Simulation summary

PBEsol gives intermetallic WRu2Zn [No. 225] (P = 2.5 GPa) (remark: without LO-TO splitting) a highest zone-center phonon of 250 cm⁻¹.